First-principles data

Compound; Space group; Functional; Superconducting pairing gap [meV]; Superconducting gap spread [%]; λL [nm]; SC coherence length (ξ) [nm]; Phonon-enhanced Sommerfeld coefficient [mJ/(K² mol of formula units)]; Total DOS at the Fermi level (both spins) [per eV per atom]
zirconium palladium silicide ZrPd2Si2; #139; r²SCAN; 0.21; 60; 44; 410; 8.2; 0.46
Th3P4-type La3Te4; -; PBEsol with spin–orbit coupling; 0.36; 20; 120; 82; 26; 0.95